First-principles data

When the (001) surface of Ca2SmRh2 (C2/m) is calculated with PET-MAD, on structures that it relaxed and DFT didn't (remark: on (001), nearest to Rh), the activation energy for dissociative chemisorption of N2(g) (ML potential energies and geometries) is 0.14 eV, the ΔE‡(N2* dissociation, MLIP//MLIP) is 0.69 eV, the transition-state energy for N2 dissociation (MLIP energies and geometries) is 0.14 eV and the MLIP energy of adjacent coadsorbed N2 fragments (MLIP-relaxed structures) is -1.03 eV.
We ran PET-MAD, on structures that it relaxed and DFT didn't on the (0 0 1) surface plane of Ir1 Os1 P1 Si1 Th1 (#129) (remark: on the Th side of (001), with the saddle 0.74 eV below the gas) and found that its activation energy for dissociative chemisorption of N2(g) (ML potential energies and geometries) is 0.00 eV.
We ran PET-MAD (on structures that it relaxed, not DFT) on the (11-21) surface plane of Re1 Si1 Zr1 (#189) and found that its activation energy for dissociative chemisorption of N2(g) (ML potential energies and geometries) is 0.00 eV and its ΔE‡(N2* dissociation, MLIP//MLIP) is 0.84 eV.
When the (2 1 0) surface plane of As1 Nb1 Ru1 (#62) is calculated with PET-MAD, on structures that it relaxed and DFT didn't (remark: on (210), nearest to Nb and Ru), the activation energy for dissociative chemisorption of N2(g) (ML potential energies and geometries) is 0.86 eV, the ΔE‡(N2* dissociation, MLIP//MLIP) is 1.58 eV and the transition-state energy for N2 dissociation (MLIP energies and geometries) is 0.86 eV.
When the (1 1 1) surface plane of τ-Co23B6 is calculated with PET-MAD, on structures that it relaxed and DFT didn't (remark: on (111), with the saddle 0.78 eV below the gas), the activation energy for dissociative chemisorption of N2(g) (ML potential energies and geometries) is 0.00 eV.
When the (11-21) surface of LaIrIn (P-62m) is calculated with PET-MAD, on structures that it relaxed and DFT didn't (remark: on the LaIr side of (11−21), nearest to Ir and La), the activation energy for dissociative chemisorption of N2(g) (ML potential energies and geometries) is 1.09 eV, the ΔE‡(N2* dissociation, MLIP//MLIP) is 1.58 eV and the transition-state energy for N2 dissociation (MLIP energies and geometries) is 1.09 eV.
When the (10-11) surface plane of Na1 P4 Rh3 Tc3 (#187) is calculated with PET-MAD (on structures that it relaxed, not DFT), the activation energy for dissociative chemisorption of N2(g) (ML potential energies and geometries) is 0.19 eV and the ΔE‡(N2* dissociation, MLIP//MLIP) is 1.36 eV.
When the (1 1 1) surface plane of AuBe5-type ZrNi5 (#216) is calculated with PET-MAD, on structures that it relaxed and DFT didn't (remark: on the second side of (111), nearest to Ni), the activation energy for dissociative chemisorption of N2(g) (ML potential energies and geometries) is 0.62 eV, the ΔE‡(N2* dissociation, MLIP//MLIP) is 1.47 eV, the transition-state energy for N2 dissociation (MLIP energies and geometries) is 0.62 eV and the MLIP energy of adjacent coadsorbed N2 fragments (MLIP-relaxed structures) is -0.77 eV.
When the (2 0 1) surface plane of Mg1 Ni2 Pr2 (#127) is calculated with PET-MAD, on structures that it relaxed and DFT didn't (remark: on (201), with the saddle 1.35 eV below the gas), the activation energy for dissociative chemisorption of N2(g) (ML potential energies and geometries) is 0.00 eV.